Simulation summary

Q: What does PBEsol ΔSCF on r2SCAN+rVV10 geometries give for a surface Hf atom (bonded to 6 O, and to F of the adsorbate; 1.6 Å below the adsorbate-free surface's top heavy atom; one of 2 alike) beside intact adsorbed TaF5 on HfO2(-111) (monoclinic, hydroxylated, 2.3 terminal OH nm⁻² + 2.3 bridging OH nm⁻²) (coverage 0.76 per nm²) (remark: its lab check passed, but had no case like this; partly dissociated, with a bond stretched by over 18%; a bond of the surface opens; less sure for a transition metal in a compound)?
A: The XPS chemical shift of Hf 4f7/2 from the substrate component is 0.37 eV.